r2SCAN+rVV10 predicts that initially bare Si(111), with adatoms and rest atoms (2×2), after adsorbing 3.9 Cl per nm² (1.53 nm² cell) (remark: from a provisional projection) has a Cl-Si ICOHP (avg.), added Cl attached to 1 Si of -6.99 eV and a mean ICOBI per Cl–Si bond, added Cl with 1 Si neighbors of 0.87.